formula; case; theory; remark; electron-impact TICS at 70 eV [Å²]; electron-impact TICS at 100 eV [Å²]; electron-impact TICS at 200 eV [Å²]; electron-impact TICS at 500 eV [Å²]; electron-impact TICS at 1000 eV [Å²]
gaseous GaCp; name: (cyclopentadienyl)gallium; binary-encounter-Bethe (BEB) theory on Hartree-Fock orbitals with an ωB97M-V threshold; not checked against measurements; 14.1; 13.6; 10.8; 6.46; 3.99
gaseous NbCl4(SMe); name: tetrachloro(methanethiolato)niobium; binary-encounter-Bethe (BEB) theory on Hartree-Fock orbitals with an ωB97M-V threshold; "not checked against measurements; Hartree-Fock's electronic state may differ from DFT's"; 21.7; 20.9; 16.4; 9.45; 5.69
gaseous RhCl(PF3)2; name: chlorobis(trifluorophosphine)rhodium; binary-encounter-Bethe (BEB) theory on Hartree-Fock orbitals with an ωB97M-V threshold; "not checked against measurements; Hartree-Fock's electronic state may differ from DFT's"; 16.7; 17.4; 15.3; 9.79; 6.16
gaseous furan; -; binary-encounter-Bethe (BEB) theory on Hartree-Fock orbitals with an ωB97M-V threshold; not checked against measurements; 9.45; 9.37; 7.63; 4.57; 2.80
gaseous MoOCl(OiPr); name: chloro(isopropoxo)oxomolybdenum; binary-encounter-Bethe (BEB) theory on Hartree-Fock orbitals with an ωB97M-V threshold; "not checked against measurements; Hartree-Fock's electronic state may differ from DFT's"; 16.9; 16.9; 13.9; 8.35; 5.12
gaseous Pt(PF3)3; name: tris(trifluorophosphine)platinum; binary-encounter-Bethe (BEB) theory on Hartree-Fock orbitals with an ωB97M-V threshold; "not checked against measurements; Hartree-Fock's electronic state may differ from DFT's"; 18.8; 19.9; 18.0; 11.8; 7.45
gaseous GeCl2(NH3); name: amminedichlorogermanium; binary-encounter-Bethe (BEB) theory on Hartree-Fock orbitals with an ωB97M-V threshold; not checked against measurements; 13.0; 12.3; 9.41; 5.36; 3.20
gaseous Ir(SiH3); name: (silyl)iridium; binary-encounter-Bethe (BEB) theory on Hartree-Fock orbitals with an ωB97M-V threshold; "not checked against measurements; Hartree-Fock's electronic state may differ from DFT's"; 11.3; 10.7; 8.22; 4.74; 2.85
gaseous Cu(OMe); name: methoxocopper; binary-encounter-Bethe (BEB) theory on Hartree-Fock orbitals with an ωB97M-V threshold; "not checked against measurements; Hartree-Fock's electronic state may differ from DFT's"; 8.00; 8.23; 7.36; 4.92; 3.18
gaseous GaCl2(NEtMe); name: dichloro(ethylmethylamido)gallium; binary-encounter-Bethe (BEB) theory on Hartree-Fock orbitals with an ωB97M-V threshold; not checked against measurements; 18.4; 18.0; 14.5; 8.67; 5.33
gaseous SnMe2(OMe)2; name: dimethoxodimethyltin; binary-encounter-Bethe (BEB) theory on Hartree-Fock orbitals with an ωB97M-V threshold; not checked against measurements; 17.7; 17.5; 14.1; 8.34; 5.07
gaseous Al(NCO); name: (isocyanato)aluminium; binary-encounter-Bethe (BEB) theory on Hartree-Fock orbitals with an ωB97M-V threshold; not checked against measurements; 7.19; 6.97; 5.56; 3.30; 2.01
gaseous W(PF3)3; name: tris(trifluorophosphine)tungsten; binary-encounter-Bethe (BEB) theory on Hartree-Fock orbitals with an ωB97M-V threshold; "not checked against measurements; Hartree-Fock's electronic state may differ from DFT's"; 19.8; 20.6; 18.3; 11.8; 7.45
gaseous VO(OMe)2; name: dimethoxooxovanadium; binary-encounter-Bethe (BEB) theory on Hartree-Fock orbitals with an ωB97M-V threshold; "not checked against measurements; its ionization threshold is unsure; Hartree-Fock's electronic state may differ from DFT's"; 12.7; 12.9; 11.0; 6.82; 4.23
gaseous ReO; name: rhenium monoxide; binary-encounter-Bethe (BEB) theory on Hartree-Fock orbitals with an ωB97M-V threshold; "not checked against measurements; Hartree-Fock's electronic state may differ from DFT's; a ground state's spin is unsure; lacks the spin-orbit correction"; 6.34; 6.18; 5.01; 3.03; 1.86
gaseous TeEtCl; name: chloro(ethyl)tellurium; binary-encounter-Bethe (BEB) theory on Hartree-Fock orbitals with an ωB97M-V threshold; not checked against measurements; 13.7; 12.9; 9.78; 5.54; 3.31
gaseous SnMe3(SiCl3); name: trimethyl(trichlorosilyl)tin; binary-encounter-Bethe (BEB) theory on Hartree-Fock orbitals with an ωB97M-V threshold; not checked against measurements; 24.1; 23.0; 17.7; 10.1; 6.06
gaseous SiH3(dmae); name: (2-dimethylaminoethoxy)silane; binary-encounter-Bethe (BEB) theory on Hartree-Fock orbitals with an ωB97M-V threshold; not checked against measurements; 17.6; 17.3; 13.9; 8.20; 4.98
gaseous CuCl(C2Me2); name: (2-butyne)chlorocopper; binary-encounter-Bethe (BEB) theory on Hartree-Fock orbitals with an ωB97M-V threshold; "not checked against measurements; its ionization threshold is unsure; Hartree-Fock's electronic state may differ from DFT's"; 14.8; 14.8; 12.4; 7.80; 4.89
gaseous Hacac; name: acetylacetone (enol); binary-encounter-Bethe (BEB) theory on Hartree-Fock orbitals with an ωB97M-V threshold; not checked against measurements; 13.5; 13.6; 11.2; 6.80; 4.18
gaseous Zn(acac)2; name: bis(acetylacetonato)zinc; binary-encounter-Bethe (BEB) theory on Hartree-Fock orbitals with an ωB97M-V threshold; not checked against measurements; 28.8; 29.0; 24.4; 15.2; 9.45
gaseous LaO(OH); name: hydroxooxolanthanum; binary-encounter-Bethe (BEB) theory on Hartree-Fock orbitals with an ωB97M-V threshold; "not checked against measurements; Hartree-Fock's electronic state may differ from DFT's"; 9.42; 9.34; 7.64; 4.60; 2.81
gaseous (SiMeCl2)2; name: 1,1,2,2-tetrachloro-1,2-dimethyldisilane; binary-encounter-Bethe (BEB) theory on Hartree-Fock orbitals with an ωB97M-V threshold; not checked against measurements; 22.8; 22.0; 17.0; 9.75; 5.85
gaseous SbO; name: antimony monoxide; binary-encounter-Bethe (BEB) theory on Hartree-Fock orbitals with an ωB97M-V threshold; not checked against measurements; 5.61; 5.31; 4.08; 2.35; 1.41
gaseous PCl2(NHMe); name: dichloro(methylamino)phosphine; binary-encounter-Bethe (BEB) theory on Hartree-Fock orbitals with an ωB97M-V threshold; not checked against measurements; 14.1; 13.6; 10.6; 6.16; 3.70
gaseous Zn(allyl)Me; name: (allyl)(methyl)zinc; binary-encounter-Bethe (BEB) theory on Hartree-Fock orbitals with an ωB97M-V threshold; not checked against measurements; 13.4; 13.1; 10.6; 6.49; 4.05
gaseous LiI; name: lithium iodide; binary-encounter-Bethe (BEB) theory on Hartree-Fock orbitals with an ωB97M-V threshold; not checked against measurements; 8.73; 7.68; 5.32; 2.83; 1.65
gaseous SnCl2(C2H4); name: dichloro(ethylene)tin; binary-encounter-Bethe (BEB) theory on Hartree-Fock orbitals with an ωB97M-V threshold; not checked against measurements; 15.3; 14.5; 11.1; 6.28; 3.75
gaseous ZrCl2(NMe2)2; name: dichlorobis(dimethylamido)zirconium; binary-encounter-Bethe (BEB) theory on Hartree-Fock orbitals with an ωB97M-V threshold; "not checked against measurements; Hartree-Fock's electronic state may differ from DFT's"; 24.8; 24.2; 19.3; 11.3; 6.86
gaseous WBr2; name: tungsten dibromide; binary-encounter-Bethe (BEB) theory on Hartree-Fock orbitals with an ωB97M-V threshold; "not checked against measurements; Hartree-Fock's electronic state may differ from DFT's"; 12.9; 12.1; 9.23; 5.25; 3.14
gaseous RhMe3; name: trimethylrhodium; binary-encounter-Bethe (BEB) theory on Hartree-Fock orbitals with an ωB97M-V threshold; "not checked against measurements; Hartree-Fock's electronic state may differ from DFT's"; 15.5; 15.1; 12.1; 7.14; 4.34
gaseous SnCl2(NCMe); name: (acetonitrile)dichlorotin; binary-encounter-Bethe (BEB) theory on Hartree-Fock orbitals with an ωB97M-V threshold; not checked against measurements; 15.9; 15.2; 11.8; 6.77; 4.07